Computed values

formula	space group	case	functional	remark	result
orthorhombic Ge3Ni4Si	Pmn21, No. 31	[001] axis strained by +3%, remaining dimensions unchanged	PET-OMat-S (machine-learned potential)	-	E_strain 6.050 meV/atom; applied uniaxial stress (σ > 0 for tension) 4.695 GPa
orthorhombic As3Ga3InP	Pmm2, No. 25	uniaxial strain ∥ [010]: +3%	PBE	-	E_strain 6.156 meV/atom; applied uniaxial stress (σ > 0 for tension) 2.625 GPa
orthorhombic BaO6SrZr2	Amm2, No. 38	uniaxial strain ∥ [001]: -2.4%	PBEsol	-	E_strain 5.224 meV/atom; applied uniaxial stress (σ > 0 for tension) -4.826 GPa
perovskite CdCsF3	-	uniaxial strain ∥ [110]: +1%	PBEsol	-	E_strain 0.238 meV/atom; applied uniaxial stress (σ > 0 for tension) 0.621 GPa
trigonal AlGa7P8	P3m1, No. 156	under biaxial strain of -1% in the (0001) plane	GFN1-xTB (tight binding)	-	E_strain 2.259 meV/atom; mean biaxial stress (tension positive) -1.643 GPa
tetragonal AsBrNi2	P-4m2, No. 115	uniaxial strain ∥ [100]: +3.6%	MACE-MPA-0 (machine-learned potential)	-	E_strain 4.389 meV/atom; applied uniaxial stress (σ > 0 for tension) 2.028 GPa
rhombohedral PdPt4	R-3m, No. 166	under biaxial strain of +1.6% in the (0001) plane	PET-MAD-S 1.6 (machine-learned potential)	-	E_strain 4.583 meV/atom; mean biaxial stress (tension positive) 2.988 GPa
ZrMo3S8	Pmm2	+1.2% biaxial strain in the (010) plane	PBE+D3(BJ)	-	E_strain 3.624 meV/atom; mean biaxial stress (tension positive) 2.799 GPa
C5Si3	-	two-dimensional (2D) nanosheet, biaxial in-plane strain ε = +0.8%	MACE-MPA-0+D3(BJ) (machine-learned potential)	-	E_strain 1.830 meV/atom; mean in-plane stress (σ_xx + σ_yy)/2 (negative in compression) 1.896 N/m
monoclinic Mg4PdZn	C2/m, No. 12	uniaxial strain ∥ [010]: +0.5%	SevenNet-l3i5 (machine-learned potential)	doubtful: it relaxed to a cell whose proportions differ from the given one's by over 8%	E_strain 0.031 meV/atom; applied uniaxial stress (σ > 0 for tension) 0.106 GPa
zinc-blende AsIn	-	uniaxial strain ∥ [001]: -1%	PBE+D3	-	E_strain 0.491 meV/atom; applied uniaxial stress (σ > 0 for tension) -0.371 GPa
trigonal FeNiTe2	P-3m1, No. 164	-4.5% biaxial strain parallel to (10-10), zero out-of-plane strain	MACE-MPA-0 (machine-learned potential)	-	E_strain 39.11 meV/atom; mean biaxial stress (tension positive) -8.494 GPa
cubic Fe	Fm-3m, No. 225	under biaxial strain of +4.5% in the (110) plane	PBE	doubtful	E_strain -11.94 meV/atom; mean biaxial stress (tension positive) 0.900 GPa
galena (PbS)	-	[110] axis strained by +4.5%, remaining dimensions unchanged	PBE	-	E_strain 14.09 meV/atom; applied uniaxial stress (σ > 0 for tension) 3.608 GPa
wurtzite AlSb	-	under biaxial strain of +2% in the (10-10) plane	PBEsol	-	E_strain 7.320 meV/atom; mean biaxial stress (tension positive) 2.087 GPa
monoclinic O6Si2Sn	C2, No. 5	+2.4% biaxial strain parallel to (100), zero out-of-plane strain	SevenNet-l3i5 (machine-learned potential)	-	E_strain 3.631 meV/atom; mean biaxial stress (tension positive) 1.577 GPa
hexagonal GaInSe2	P63mc, No. 186	under biaxial strain of -1% in the (0001) plane	PBE+D3(BJ)	-	E_strain 1.763 meV/atom; mean biaxial stress (tension positive) -0.956 GPa
orthorhombic GeO4Sn	Cmmm, No. 65	under biaxial strain of -0.75% in the (001) plane	MACE-MPA-0 (machine-learned potential)	-	E_strain 1.197 meV/atom; mean biaxial stress (tension positive) -2.328 GPa
LuAl3O6	R3	-1.6% uniaxial strain along [1-100]	PBE	-	E_strain 2.237 meV/atom; applied uniaxial stress (σ > 0 for tension) -4.519 GPa
monoclinic AlGa4N6Sc	Cm, No. 8	[001] axis strained by -3.6%, remaining dimensions unchanged	PET-MAD-S 1.6 (machine-learned potential)	-	E_strain 14.39 meV/atom; applied uniaxial stress (σ > 0 for tension) -11.07 GPa
wurtzite InP	-	uniaxial strain ∥ [0001]: +1.2%	LDA	-	E_strain 1.337 meV/atom; applied uniaxial stress (σ > 0 for tension) 1.435 GPa
K3Ca2SbO6	Fddd	+3.38% shear strain between [001] and [010]	PET-OMat-S (machine-learned potential)	-	E_strain 2.371 meV/atom; shear stress τ 1.443 GPa
15R-SZn	-	uniaxial strain ∥ [1-100]: -1%	PBE	-	E_strain 0.645 meV/atom; applied uniaxial stress (σ > 0 for tension) -0.889 GPa
tetragonal GeSn	I-4m2, No. 119	under biaxial strain of +1% in the (110) plane	PET-OMAD-S (machine-learned potential)	-	E_strain 1.468 meV/atom; mean biaxial stress (tension positive) 1.023 GPa